First-principles data

[PET-OMAD-S (machine-learned potential)] Zn2SnSiAs4 (I-42m), biaxially strained by +1.6% in the (001) plane: energy difference ΔE with respect to the unstrained lattice = 3.097 meV atom⁻¹, mean in-plane stress σ_∥ (positive = tensile) = 1.324 GPa
[PET-OMAD-S+D3(BJ) (machine-learned potential)] BiN2F5 (Immm), +2.4% shear strain between [010] and [100]: energy difference ΔE with respect to the unstrained lattice = 0.134 meV atom⁻¹, τ = 0.040 GPa
[SevenNet-l3i5 (machine-learned potential)] Hf4SnPbAs6 (I-42m), -0.8% biaxial strain in the (100) plane: energy difference ΔE with respect to the unstrained lattice = 1.792 meV atom⁻¹, mean in-plane stress σ_∥ (positive = tensile) = -1.805 GPa
[HSE12s] LuIr (P63/mmc), -2.4% uniaxial strain along [0001] (remark: doubtful): energy difference ΔE with respect to the unstrained lattice = 3.196 meV atom⁻¹